Computed values

[HSE06@PBE] LaOBiS2, ultrathin sheet, in-plane strain: +1%, biaxial: ionisation energy = 5.61 eV
[GGA-PBEsol] SnS, ultrathin sheet: ionisation energy = 4.47 eV
[HSE] TiSnS4, ultrathin sheet, in-plane strain: -2%, biaxial: ionisation energy = 6.80 eV
[WC] Sn2S3Se, ultrathin sheet (remark: doubtful: the cells may differ in a second way, such as a distortion that only some of them made, so their differences needn't come from the stated change): ionisation energy = 6.57 eV
[HSEsol] In4TeS3, ultrathin sheet, in-plane strain: +3%, biaxial (remark: doubtful): ionisation energy = 6.12 eV
[HSEsol] CaCdCl4, ultrathin sheet: ionisation energy = 8.98 eV
[PBE0@PBE] In2SeS, sheet: ionisation energy = 6.36 eV
[r²SCAN+D3(BJ)] Ga4TeSeS2, ultrathin sheet, in-plane strain: +2%, biaxial (remark: doubtful): ionisation energy = 6.06 eV
[GGA-PBEsol] BiOBr, ultrathin sheet: ionisation energy = 7.16 eV
[PBE0@PBE] Ge2SeTe, ultrathin sheet, +2% in-plane uniaxial strain perpendicular to the shortest lattice vector: ionisation energy = 4.72 eV
[DFT-LDA] GeBiInTe4, ultrathin sheet, in-plane strain: +1%, biaxial (remark: doubtful): ionisation energy = 5.26 eV
[GGA-PBEsol] Si2AsP, sheet, -1% biaxial strain in its plane: ionisation energy = 5.60 eV
[HSE] WMoO6, ultrathin sheet (remark: doubtful): ionisation energy = 9.93 eV
[HSE] In2SbBr, ultrathin sheet, same cell size and shape as In2SbCl: ionisation energy = 4.87 eV
[GGA-PBE] HfZrSnSe6, sheet, on the lattice of HfZrTiSe6: ionisation energy = 5.51 eV
[r²SCAN] HfPtS2Te2, sheet, +3% uniaxial strain in its plane, at right angles to a shortest lattice vector (remark: doubtful): ionisation energy = 4.64 eV
[GGA-PBEsol] BiSbTe3, ultrathin sheet: ionisation energy = 5.14 eV
[optB88-vdW] SnPtSe4, ultrathin sheet, in-plane strain: +1.5%, biaxial: ionisation energy = 5.79 eV
[DFT-LDA] GaTeCl, ultrathin sheet: ionisation energy = 6.51 eV
[GGA-PBE] BaPbSn2F8, ultrathin sheet, in-plane strain: -1.5%, biaxial: ionisation energy = 6.03 eV
[GGA-PBE] SnO, ultrathin sheet: ionisation energy = 5.34 eV
[GGA-PBE] SnPt3S2Se6, ultrathin sheet, ε = +1.6% along the shortest lattice translation, zero transverse strain: ionisation energy = 5.56 eV
[LAK] WMoS4, sheet, -2% uniaxial strain along a shortest lattice vector: ionisation energy = 6.00 eV
[PBEsol+D3] Bi4SeTe5, sheet, -1% uniaxial strain along a shortest lattice vector (remark: doubtful: the k-points may have missed a band edge, or a crossing of bands): ionisation energy = 5.66 eV